Within PBEsol on HSE06 geometries, an O vacancy (charge 0; 3.8 Å into the amorphous SiO2 from the interface at the C face (000-1) of 4H-SiC; nearest its centre are Si at 1.4 Å, Si at 1.4 Å and O at 2.4 Å) in a stack of SiO₂/4H-SiC (polar faces) (remark: atoms' shifts narrowly missed their lab check; one small model of the interface) is found to have an initial-state O 1s binding-energy shift caused by the defect (mean over 2 atoms 3.4 Å from the defect's centre) of 0.00 eV, an initial-state Si 2p binding-energy shift caused by the defect (mean over 2 atoms 3.5 Å from the defect's centre) of 0.04 eV, an initial-state Si 2p binding-energy shift caused by the defect (mean over 2 atoms 3.9 Å from the defect's centre) of -0.01 eV and an initial-state O 1s binding-energy shift caused by the defect (one atom 4.0 Å from the defect's centre) of -0.03 eV.
An H atom (neighbours Zn at 1.60 Å (which has 3 O), Zn at 1.73 Å (4 O); nearest O at 2.62 and 2.72 Å) at interstitial H (charge -1; as H on metal; nearest metals Zn at 1.6 Å, Zn at 1.7 Å, Zn at 2.9 Å, Ga at 3.2 Å and In at 3.5 Å) in amorphous In-Ga-Zn oxide (In:Ga:Zn = 1:1:4) was studied in LAK on r²SCAN geometries (remark: such values missed their lab check, which had only other elements; a learned potential made the glass; usually not the lowest form at this charge; includes a lasting rearrangement of the glass), where its quadrupole coupling C_Q of ²H equals 0.063 MHz and its field-gradient asymmetry η equals 0.54.
Gd incorporated on the Al sublattice in wurtzite aluminum nitride in P6₃mc, hexagonal (charge-neutral) was studied in r²SCAN + T-matrix (remark: not checked against measurements), where its resonant phonon-scattering frequency equals 3.0 THz.
Within r2SCAN, ZrO₂ in space group Pca2₁ (No. 29) ((101) film, +3% biaxial strain, single domain, axis 1 = long axis, axis 3 ∥ P (fluorite reference)) (remark: not checked against measurements; functionals disagree widely) is found to have a piezoelectric constant d33,f of a clamped film (along its normal) of -1.74 pm/V.
Fe incorporated on the Ni sublattice in cubic nickel monoaluminide in Pm-3m, cubic was studied in PBEsol (remark: it's magnetic in only some functionals), where its local magnetic moment of the Fe defect atom along the cell's equals 0.00 μB.
Within ωB97M(2)//PBE0-D3(BJ), the gas-phase reaction [In(iPr)3]2 → 2 In(iPr)3 (remark: the dimer is a loose pair) is found to have a dissociation enthalpy at 298 K of 47.5 kJ/mol.
A surface Ru atom (bonded to O and 9 Ru, and to 2 C of the adsorbate; 0.9 Å below the adsorbate-free surface's top heavy atom) beside the adsorbed product of the step Ru(dmbd)(CO)3 → C9H9O3Ru* + H* (Ru(dmbd)(CO)3 dissociates at a C-H bond of one of the diene's methyls; dmbd = 2,3-dimethylbutadiene) on Ru(0001)-(2×2) with 0.25 ML of O in hcp sites (areal coverage of 0.99 per square nanometer) was studied in r²SCAN on r²SCAN+rVV10 geometries (remark: the product may have lower forms), where its Bader charge of Ru (ground state) equals 0.37 e and its Bader charge of Ru (with the core hole, counting its charge) equals 0.05 e.
Within rev-vdW-DF2, CH3CHC adsorbed on Si-terminated HfSi(210) (axes b < c < a) is found to have a net Bader charge on the adsorbate of -1.36 e, a work function change on adsorption (one adsorbate per 1.07 nm²) of -0.19 eV and a highest harmonic wavenumber of the adsorbate of 3009 cm-1.